Simulation summary

r²SCAN predicts that ThNiSn (space group F-43m) has a net moment of 0.00 μB/atom.